Computed values

1. pristine W(110), reaction [C2H3O2]* + WF6 → F* + [C2H3O2]WF5* at a full inhibitor layer of acetic acid (bound by AcOH → C2H3O2* + ½ H2; 7.4 per nm²), less one molecule per cell,, simulation cell cross-section 1.48 nm²: r²SCAN+rVV10 (remark: not checked against measurements; a higher saddle may lie on the way; an unconfirmed saddle; the adsorbed precursor is ionized, so this holds only at about one per cell) reaction barrier from the adsorbed state 2.66 eV